* CoPd3S (10-10) (R-3c, no. 167): PBEsol E_vac − E_F 5.04 eV